DFT results

1. wurtzite SeZn (space group P6₃mc), at p = 2 GPa: r2SCAN meta-GGA electron effective mass 0.13 m_e [lab value: SeZn (zincblende, F-43m) at ambient pressure: electron mass = 0.17 m_e (300 K, density-of-states)]
2. BaSrHf2O6 (space group P4/mmm): AM05 electron effective mass 0.46 m_e
3. F₆RbSb (space group R-3): r2SCAN meta-GGA electron effective mass 0.82 m_e
4. C₃Si₂ (space group I-4m2), +2.4% axial strain in the [001] direction: DFT-LDA electron effective mass 0.37 m_e
5. Al₄InN₆Y (space group Cm): GGA-PBEsol electron effective mass 0.26 m_e
6. Sc2GeSb2Se7 (space group P-3m1), -0.75% biaxial strain in the (0001) plane: rev-vdW-DF2 (remark: doubtful) electron effective mass 0.30 m_e
7. Na₃Nb₂O₉Ta (space group Cm): GGA-PBEsol electron effective mass 0.50 m_e
8. AsB₄PSb₂ (space group Cm): GGA-PBEsol electron effective mass 0.30 m_e
9. InN₇Sc₆ (space group Immm), -1.5% axial strain in the [010] direction: AM05 (remark: doubtful: the gap is so narrow that the bands may be inverted) electron effective mass 0.26 m_e
10. rutile O₂Ti, at p = 4.5 GPa: RPBE+U (remark: doubtful) electron effective mass 0.92 m_e [lab value: O2Ti (anatase, I41/amd) at ambient pressure: electron mass = 1 m_e (single crystal)]
11. cubic O₃SnSr (space group Pm-3m): AM05 electron effective mass 0.20 m_e
12. GeN₄SiSn (space group Pm), uniaxial strain ∥ [100]: +1%, transverse dimensions constant: PBE+D3(BJ) electron effective mass 0.29 m_e
13. Ba₂O₆PbTi (space group Amm2), +3.6% biaxial (100) strain at constant perpendicular cell length: GGA-PBE (remark: doubtful) electron effective mass 1.02 m_e
14. Mg₂S₄SeZn₃ (space group R3m), uniaxial strain ∥ [11-20]: +4.5%, transverse dimensions constant: GGA-PBE electron effective mass 0.18 m_e
15. Ba₂O₆TaY (space group P4/mmm), +2% axial strain in the [110] direction: GGA-PBE electron effective mass 0.62 m_e
16. GeO₈Si₂Sn (space group Cmm2), -1% isotropic strain within the (001) plane: LAK electron effective mass 0.34 m_e
17. delafossite CuN₂Ta: GGA-PBE (remark: doubtful) electron effective mass 0.33 m_e
18. Mo₃S₆Se₂W (space group P-6m2), +2.25% axial strain in the [11-20] direction: PBE+D3(BJ) electron effective mass 0.65 m_e
19. sinoite (N₂OSi₂), +2% axial strain in the [100] direction: DFT-LDA electron effective mass 0.63 m_e
20. Ca3ZnO4 (space group P4/mmm): r2SCAN+rVV10 electron effective mass 0.41 m_e
21. Zr3TiSe8 (space group Amm2): GGA-PBE (remark: doubtful) electron effective mass 1.15 m_e
22. monoclinic NiP₂: GGA-PBEsol (remark: doubtful: the gap is so narrow that the bands may be inverted) electron effective mass 0.09 m_e
23. ferroelectric LiNbO₃: GGA-PBE (remark: doubtful) electron effective mass 1.12 m_e
24. FeO₃Sb (space group R3m), +0.75% axial strain in the [0001] direction: r2SCAN+rVV10 electron effective mass 2.78 m_e
25. Ba2ScNbO6 (space group P4/mmm), +1% uniaxial strain along [110]: r2SCAN meta-GGA (remark: doubtful) electron effective mass 0.48 m_e
26. MgO₄SiZn (space group I2₁2₁2₁): GGA-PBE electron effective mass 0.37 m_e
27. LaO₄Ta (space group P2/c), +0.5% axial strain in the [001] direction: r2SCAN+rVV10 electron effective mass 1.60 m_e
28. KLaO₆Sn₂ (space group P4/mmm): GGA-PBEsol electron effective mass 0.21 m_e
29. LaLuO₃ (space group P3m1): GGA-PBE (remark: doubtful) electron effective mass 1.20 m_e
30. Cd₂HgMgTe₄ (space group Pm): PBE+D3(BJ) electron effective mass 0.08 m_e
31. AlLuO₈Ta₂ (space group P2): SCAN electron effective mass 2.46 m_e
32. NbO₆Pb₂Sc (space group Amm2): GGA-PBEsol (remark: doubtful) electron effective mass 1.01 m_e